DFT results

Within PBE, AlLuO$_3$ (R-3c, No. 167) is found to have a volume per atom of 10 A^3/atom.
The (11-20) surface of delafossite PdCoO2 (R-3m) (5.6 Å film) was studied in PBE, where its D(E) averaged from about 0.2 eV below to about 0.2 eV above E$_F$ equals 0.617 states/eV per atom.